First-principles data

At the DFT-r2SCAN level, a Pt interstitial (Ptᵢ) in sapphire (Al₂O₃) (net spin 1 μB at charge -1 and 0 μB at charge -2, in a metastable form at charge -2) (remark: one charge is never the lowest (negative U); such values missed their lab check) shows an emission width at 0 K (hole capture at charge -2) of 0.58 eV.
According to HISS, vanadium (V, which isn't a vacancy) on Si's site next to interstitial H in 4H-SiC (P63mc) (on the quasi-cubic site of Si, net spin 1 μB at charge +1 and 2 μB at charge 0) (remark: such values missed their lab check) has an emission width at 0 K (electron capture at charge +1) of 0.36 eV and an emission width at 0 K (hole capture at charge 0) of 0.33 eV.
According to DFT-r2SCAN, a W–H defect pair (W_Hf–Hᵢ) in ordered Hf₀.₅Zr₀.₅O₂ (Pc) (net spin 1 μB at charge 0 and 2 μB at charge -1, in a metastable form at charge 0) (remark: the host also self-traps holes; such values missed their lab check) has an emission width at 0 K (hole capture at charge -1) of 0.51 eV.
At the HISS level, N at the O position (N_O) in o-HfO₂ (Pca2₁) (on the O site with 3 Hf neighbours at a mean 2.10 Å, net spin 1 μB at charge +4 and 0 μB at charge +3) (remark: it has rearranged away from the named sites; one charge is never the lowest (negative U); such values missed their lab check) shows an emission width at 0 K (electron capture at charge +4) of 0.61 eV.